First-principles data

VTiCN (space group R3m) | DFT-PBEsol | electronic density of states near the Fermi level (within about 0.4 eV): 0.425 states/eV per atom
TaMoSe4 (space group P-6m2), neutral Ta interstitial, 24-atom cell | DFT (LDA) | electronic density of states near the Fermi level (within about 0.4 eV): 0.432 states/eV per atom
cubic Pd<sub>12</sub>In<sub>3</sub>Pb (space group Im-3m) | DFT (r2SCAN) (remark: doubtful) | electronic density of states near the Fermi level (within about 0.4 eV): 0.572 states/eV per atom
trigonal LiTi<sub>3</sub>S<sub>6</sub> (space group P-3m1) | DFT (r2SCAN) | electronic density of states near the Fermi level (within about 0.4 eV): 0.337 states/eV per atom
rhombohedral Hg<sub>2</sub>AsI (space group R3m) | revPBE | electronic density of states near the Fermi level (within about 0.4 eV): 0.086 states/eV per atom
WSiC2 (space group P3m1) | vdW-DF-C09 | electronic density of states near the Fermi level (within about 0.4 eV): 0.343 states/eV per atom
monoclinic InGaPSb (space group Cm) | DFT-PBE | electronic density of states near the Fermi level (within about 0.4 eV): 0.073 states/eV per atom
orthorhombic ordered Zr<sub>0.2</sub>Ti<sub>0.8</sub>N (space group Immm) | DFT-PBEsol | electronic density of states near the Fermi level (within about 0.4 eV): 0.409 states/eV per atom